TPSS predicts that intermetallic Ti₄Ru₃Al (space group Pmmm, no. 47) (remark: doubtful: it includes the strain energy of another functional's geometry) has an E_form of -0.6 eV atom⁻¹.